Calculated properties

Formula	Space group	Functional	Theoretical energy band gap [eV]
monoclinic In2Sb2SeTe5	Pm	r²SCAN+D3(BJ)	0.00
hexagonal Ba2H3NO6	P-62m	DFT (PBEsol)	2.56